HSE gives LiCdInP2 (P-4m2) an assured Nv*K* for electrons (HSE06) of 0.9, an assured electron density-of-states effective mass (HSE06) of 0.10 m0, a minimum direct CB1–CB2 splitting near the CBM (HSE06, up to 5 eV) of 0.67 eV and an average effective mass of the heavier carrier (HSE06) of 0.40 m0. HSE gives KTl5O3 (P31m) an assured Nv*K* for electrons (HSE06) of 1.1, an assured electron density-of-states effective mass (HSE06) of 0.25 m0, a minimum direct CB1–CB2 splitting near the CBM (HSE06, up to 5 eV) of 0.78 eV and an average effective mass of the heavier carrier (HSE06) of 0.67 m0.